Calculated properties

Within rev-vdW-DF2, inward migration of atomic sulfur at the (10-10) surface of ruthenium (1.4 S atoms/nm², from its most stable site on the surface to that 2.15 to 4.3 Å deep) (remark: not checked against measurements; rough, as the saddle is mainly a motion of other atoms; the saddle leads to a state with a displaced host atom) is found to have a zero-point energy (ZPE) contribution to the activation barrier of 0.01 eV and an attempt frequency at 300 °C of 1.9e+12 s⁻¹. Within r²SCAN, Cu on Ga's site at the threading mixed (a+c) dislocation in GaN (P63mc) (Burgers vector 1/3⟨11-23⟩, line along [0001], glide plane (1-100), lowest core structure found, one defect per 10.4 Å of line) (remark: not checked against measurements) is found to have a Fermi level above the bulk VBM at which the defect at the core changes between charge states 0 and -1 of 1.11 eV, a Fermi level above the bulk VBM at which the defect in the bulk changes between charge states +1 and 0 of 0.19 eV, a Fermi level above the bulk VBM at which the defect in the bulk changes between charge states 0 and -1 of 0.92 eV and a Fermi level above the bulk VBM at which the defect in the bulk changes between charge states -1 and -2 of 2.29 eV. Within r2SCAN+rVV10, SiMe2(NMe2)2 adsorbed on α-cristobalite SiO2(101) with 4.9 F per nm² (coverage 0.61 per nm², intact) is found to have a surface distortion energy of 1.68 eV, an E(adsorbate in adsorbed geometry) − E(relaxed free adsorbate) of 0.46 eV, an interaction energy (E$_{int}$) of the distorted fragments, adsorbate and surface of -2.73 eV and a change in nonlocal dispersion energy on adsorption of -0.51 eV. Within DD-RSH-CAM, a nickel dopant on a cadmium site (Ni$_\text{Cd}$) in Mg$_{3}$CdTe$_{4}$ (No. 215) (an ordered alloy) is found to have a shortest Ni–Te bond length, q = 0 of 2.71 Å, a magnitude of the Ni displacement from its lattice site for defect charge 0 of 0.09 Å, a shortest Ni–Te bond length, q = -1 of 2.66 Å and a magnitude of the Ni displacement from its lattice site for defect charge -1 of 0.03 Å. F⁻-induced scission of the Si-Cl bond of the halogen-etched Si model cluster Si(SiH$_{3}$)$_{3}$-Cl in water (6 further explicit waters, etchant at 1 mol/L, associative path) was studied in B3LYP-D4/C-PCM (remark: this method missed its lab check; rough, as its top isn't a saddle), where its Gibbs free energy increase at 25 °C between the two points that define the ωB97M-V barrier equals 33.6 kJ mol⁻¹. CO$_{2}$ adsorbed on the Al/Ru termination of RuAl(110) was studied in rev-vdW-DF2 (remark: this method missed its lab check on binding energies), where its ΔG of adsorption at 200 °C and a pressure of 10 Pa, harmonic adsorbate model equals 0.47 eV, its ΔG of adsorption at 300 °C and a pressure of 10 Pa, harmonic adsorbate model equals 0.70 eV and its ΔG of adsorption at 400 °C and a pressure of 10 Pa, harmonic adsorbate model equals 0.93 eV. Within r²SCAN, an In atom (neighbours O at 2.12, 2.13 and 2.20 Å; H at 1.93 Å; nearest metal Ga at 2.85 Å; 1.93 Å from the defect) at an O vacancy holding one H (charge 0; as H on metal; the missing O was bonded to 2 In, 1 Ga and 1 Zn; nearest metals In at 2.0 Å, Zn at 2.2 Å, Ga at 2.4 Å, In at 2.9 Å and Ga at 3.5 Å) in amorphous oxide with a metal composition of In:Ga:Zn = 2:3:1 (remark: not checked against measurements; a learned potential made the glass; it may ionize in a larger cell; this method's Ga and In couplings were 30 to 70% too small in two measured radicals; the isotropic part lacks core polarization; this form is never the stable one in HSE06) is found to have an isotropic part of the ¹¹⁵In hyperfine tensor of 723 MHz, a smallest-magnitude principal value of the ¹¹⁵In hyperfine tensor of 658 MHz, a ¹¹⁵In HFCC (intermediate-magnitude principal component) of 664 MHz and a largest-magnitude principal value of the ¹¹⁵In hyperfine tensor of 848 MHz. A free-standing 0.44 nm diameter [0001] nanowire of Ti (P63/mmc) (4 atoms per repeat, 300 K, current along the wire) was studied in r²SCAN (remark: not checked against measurements; a lower magnetic state may have been missed; magnetic here, unlike the bulk, perhaps spuriously; another spin state competes), where its ballistic conductance at E − E$_{F}$ = -0.2 eV equals 1.33 G₀, its ballistic conductance at E − E$_{F}$ = -0.1 eV equals 1.50 G₀, its ballistic conductance at E − E$_{F}$ = +0.1 eV equals 2.44 G₀ and its ballistic conductance at E − E$_{F}$ = +0.2 eV equals 1.78 G₀. a shorted capacitor of wurtzite Al0.67Sc0.33N (0001) on W(110) and under Al(111) (8 cation planes thick, ordered alloy with zigzag chains of the rarer cation, bcc W and fcc Al strained to fit the film, abrupt single-domain model, polarized away from the top interface) was studied in PBEsol on r2SCAN+rVV10 geometries (remark: the same calculation in HSE06 missed its lab check; an electrode reconstructed), where its φ$_{Bn}$ at the interface where P points from the electrode into the film equals 0.77 eV, its electron Schottky barrier height with polarization pointing toward the interface equals 1.23 eV, its p-type SBH (polarization away from the interface) equals 2.16 eV and its Schottky barrier for holes Φ$_{Bp}$ (P toward the contact) equals 1.70 eV. The reaction AsH3(g) → AsH2* + H* (dissociative adsorption; AsH2 goes to the Si atom and H to the Ge atom) at the two atoms of one dimer (bare Si and bare Ge) on clean, fully strained Si$_{0.5}$Ge$_{0.5}$(001)-2×1, lattice-matched in plane to Si (strain −2.0%) (2.36 nm² cell) was studied in transition-state theory on HSE06-D3(BJ)//r2SCAN+rVV10 (remark: r2SCAN+rVV10 missed its lab check on barriers; one random arrangement of the alloy), where its log k (base 10, s⁻¹) referenced to the adsorbed state, T = 800 °C equals 9.1 and its log k (base 10, s⁻¹) referenced to the adsorbed state, T = 1000 °C equals 9.6. AlH(CH$_{3}$)$_{2}$Cl* → Al(CH$_{3}$)$_{2}$Cl* + H* on the Al-terminated NiAl(100) surface was studied in harmonic transition-state theory on r2SCAN+rVV10//rev-vdW-DF2 (remark: the same calculation in rev-vdW-DF2 missed its lab check on barriers; a bond is so stretched that an adsorbate may be little more than its pieces), where its log10(k$_{1}$/s⁻¹), forward step, T = 200 °C equals 6.3, its log10(k$_{1}$/s⁻¹), forward step, T = 300 °C equals 7.5 and its log10(k$_{1}$/s⁻¹), forward step, T = 400 °C equals 8.4. Within r2SCAN+rVV10, anatase TiO$_{2}$ co-doped with 1 Er on Ti and 1 F on O sites per 16 formula units (lowest arrangement found, stress-free, space group Pm, the ideal anatase cell's axes a ≤ b) (remark: not checked against measurements) is found to have a unit-cell dimension a of 3.780 Å, a b-axis length of 3.800 Å, a cell length c of 9.737 Å, a formula-unit volume of 34.96 Å³ and a largest departure of a unit-cell angle from 90° of 0.1 °. Within TASK, O vacancy with added H near the amorphous ZrO$_{2}$/amorphous Al$_{2}$O$_{3}$ interface (5.2 Å into the amorphous Al2O3 from interface 1) (remark: one site in one model; includes a wider rearrangement of the stack; its depth differs with its charge; the same calculation in HSE06 missed its lab check) is found to have an ε(+1/-1) − E$_{VBM}$, a-ZrO$_{2}$ of 4.32 eV. cyclo[CH(SiCl$_{2}$)CHCHCHCH] on the Mo/Si-terminated tetragonal MoSi$_{2}$(110) surface was studied in rev-vdW-DF2, where its adsorbate Si–C bond length equals 1.94 Å and its longest C-C bond length in the adsorbate equals 1.55 Å. Within rev-vdW-DF2, Si$_{2}$Cl$_{6}$ adsorbate on the Si-terminated (011) surface of IrSi (axis setting b < a < c) precovered with 19.1 Ir atoms per nm² (1.57 nm² cell) (remark: this method missed its lab check on clean surfaces; the surface itself rearranges) is found to have an E$_{ads}$ (negative if bound) of -0.85 eV. Within rev-vdW-DF2, solid Zn2(C5Me5)2 (molecular crystal, space group P-1, 2 formula units per primitive cell) (remark: this method missed its lab check on differences between like compounds; melting and decomposition are ignored; this method overstates metal-organics' vapor pressures, on average over tenfold; a very soft mode may overstate the entropy and pressure; this functional's sublimation energies depend on the pseudopotentials) is found to have a log10 vapour pressure (Pa) at 100 °C of -0.3. the gas-phase dissociation WF6(thf) → WF6 + THF (thf: tetrahydrofuran) was studied in r2SCAN-D4//ωB97X-D3(BJ) (remark: not checked against measurements), where its bond dissociation energy (BDE) at 0 K equals 0.25 eV. Within BEEF-vdW on rev-vdW-DF2 geometries, an ordered monolayer of the thiol C18H38S (R-SH → RS* + ½ H2, R = octadecyl) on clean θ-TaN(0001) slab terminated in Ta (5.38 molecules per nm², 2 per cell) (remark: this kind of calculation missed its lab check; such changes were mostly too negative) is found to have a work function shift ΔΦ on coating of -2.47 eV. 30° Shockley partial dislocation with an Ca interstitial in Si (No. 227) (Burgers vector 1/6⟨112⟩, line along ⟨110⟩, glide plane (111), core structure: glide set, with its core atoms paired along the line, one defect per 15.4 Å of line) was studied in HSE06 on r2SCAN geometries (remark: the same calculation in r2SCAN missed its lab check), where its defect–dislocation interaction energy at defect charge q = +2, with attraction counted as positive equals 2.52 eV. Interstitial argon (Ar$_\text{i}$) diffusion in BN (No. 216) (path: the lowest for long-range travel, charge 0) was studied in GGA-PBEsol (remark: a rival form or path lies close; not checked against measurements), where its lowest eigenvalue of the saddle-point elastic dipole tensor relative to the orientation-averaged ground state (positive for lattice expansion) equals -25.5 eV, its middle principal value of the elastic dipole difference between the transition state and the orientational average of the ground state, positive for expansion equals -3.4 eV and its largest principal value of the saddle-point elastic dipole tensor relative to the orientationally averaged ground-state dipole tensor (positive for lattice expansion) equals 35.3 eV. A surface O atom (bonded to 4 Zn; 1.7 Å below the adsorbate-free surface's top heavy atom) beside reacted HBr (split into Br (on Zn) and H (on O)) on wurtzite ZnO(10-10) face after fluorination to 11.9 F atoms per nm² (coverage 0.75 per nm²) was studied in HSE06 ΔSCF on r2SCAN+rVV10 geometries (remark: its lab check passed, but had no case like this; the surface is metastable, as it has a lower form; other products may be lower), where its O 1s BE (vs. E$_{vac}$ of the adsorbate-free surface, one-point calibration to experiment) equals 536.94 eV and its binding energy offset of the oxygen 1s photoemission peak from the substrate's own peak equals -0.31 eV. An In atom (bonded to 6 O; 3.92 Å from the defect) at an O vacancy holding one H (charge +1; as H on metal; the missing O was bonded to 3 In and 1 Zn; nearest metals In at 2.1 Å, Zn at 2.4 Å, In at 2.6 Å, In at 2.7 Å and In at 3.0 Å) in amorphous indium zinc oxide with an atomic In:Zn ratio of 2:1 was studied in r²SCAN (remark: such values missed their lab check, which had only other elements; a learned potential made the glass; includes a lasting rearrangement of the glass), where its C_Q(¹¹⁵In) equals -152 MHz and its EFG asymmetry parameter η equals 0.66. An O atom (bonded to 1 Ga and 2 Zn; 3.42 Å from the defect) at an O vacancy (charge +2; the missing O was bonded to 1 Ga and 2 Zn; nearest metals Ga at 2.3 Å, Zn at 2.4 Å, Zn at 2.9 Å, Ga at 2.9 Å and Ga at 3.1 Å) in amorphous gallium zinc oxide with an atomic Ga:Zn ratio of 1:1 was studied in r²SCAN (remark: not checked against measurements; a learned potential made the glass; without the cell's charged background, about 0.2 eV higher per unit of positive charge; with the core hole its sign may differ), where its O 1s BE shift (initial state only) vs. mean O BE of the defect-free film equals 0.03 eV and its ΔE$_{B}$(O 1s, initial state) with respect to the same site in the defect-free cell equals 0.24 eV. Rh on Hf's site in HfZrO4 (Cmmm) was studied in DD-RSH-CAM, where its spectral width of the emission at room temperature (e⁻ capture, initial q = 0) equals 0.68 eV. Within HSE06 on r2SCAN geometries, an In atom (bonded to 6 O at 2.10 to 2.45 Å) in amorphous indium gallium oxide with an atomic In:Ga ratio of 2:1 (defect-free, quenched sample 7) (remark: such values missed their lab check, which had only other elements; a learned potential made the glass) is found to have a C_Q(¹¹⁵In) of 233 MHz. An O atom (bonded to 2 Ga and 2 Zn; 3.98 Å from the defect) at an O vacancy (charge +2; the missing O was bonded to 2 Ga and 1 Zn; nearest metals Ga at 2.1 Å, Zn at 2.1 Å, Ga at 2.5 Å, Zn at 2.8 Å and Ga at 3.1 Å) in amorphous Ga-Zn oxide (Ga:Zn = 2:1) was studied in HSE06 on r2SCAN geometries (remark: such values missed their lab check; a learned potential made the glass; includes a lasting rearrangement of the glass), where its C_Q(¹⁷O) equals 2.28 MHz. P on Si's site next to a vacancy of Si in ZrSiO4 (I41/amd) (charge 0, spin 1/2, about Cs symmetry, nucleus: P with 4 O at 1.53 to 1.55 Å, part of the defect, 3.4 Å from the atom with the most spin) was studied in r2SCAN on HSE06 geometries, where its Voronoi spin population of the atom equals 0.000 electrons. The complex formed by an oxygen monovacancy and a hafnium dopant on an aluminum site (V$_\text{O}$–Hf$_\text{Al}$) in alpha-Al$_{2}$O$_{3}$ (No. 167) (charge -1, spin 1, about C1 symmetry, nucleus: Hf with 5 O at 2.09 to 2.40 Å, part of the defect and with the most spin) was studied in r2SCAN on HSE06 geometries (remark: hardly checked against measurements for such a metal; the ground state is unsure; the orbital term is left out, and may be large; the isotropic part lacks core polarization), where its isotropic component of the ¹⁷⁷Hf hyperfine tensor equals 39.2 MHz and its dipolar ¹⁷⁷Hf hyperfine coupling constant T (A∥ = a$_{iso}$ + 2T) equals 1.40 MHz. Within RPBE ΔSCF on r2SCAN+rVV10 geometries, a surface O atom (bonded to Ir, and to Ti of the adsorbate; 0.8 Å above the adsorbate-free surface's top heavy atom) beside reacted TiI4 (split into I3Ti (on Ir and O) and I (on Ir)) on (2×2) phase of fcc-site O on Ir(111) at 1/4 ML coverage (coverage 0.98 per nm²) (remark: its lab check passed, but had no case like this; other products may be lower) is found to have an O 1s core-level binding energy (CLBE, Fermi-level reference, aligned to one measured peak) of 529.61 eV. HCOOH* dissociation to COOH* + H* on Cl/Rh(211) with 5.6 Cl atoms/nm² (1.07 nm² cell) was studied in RPBE//rev-vdW-DF2 (remark: the barrier may be too high, as the path starts above the reactants' lowest state; any barrier to entering the layer is left out), where its transition-state energy referenced to the vapour-phase reactant equals 0.98 eV. Vacancy-mediated gallium diffusion in TiN (No. 225) (on N's site, paired with a vacancy of N, rich limits set by the pure elements or spontaneous vacancies, ignoring other compounds) was studied in RPBE on r2SCAN geometries (remark: the same calculation in r2SCAN missed its lab check; diffusion in real samples may be far faster), where its Q with thermal equilibrium vacancies (Ti-rich limit) equals 2.52 eV and its Q with thermal equilibrium vacancies (N-rich limit) equals 4.29 eV. Within RPBE on r2SCAN geometries, B on W's site in amorphous W64B20N16 (mean over sites) (remark: not checked against measurements; a learned potential made the glass; only 1 site gave a value; sites were chosen for an easy hop of the host's atom) is found to have a dopant–vacancy pair binding energy, adjacent W vacancy, positive if attractive of 0.16 eV and a relative activation energy for vacancy hopping vs W (barrier difference less binding) of 0.12 eV.